Calculated properties

[vdW-DF2] intermetallic MgGa [P-6m2], (11-20) facet, thickness t = 9.5 Å: work function φ = 3.69 eV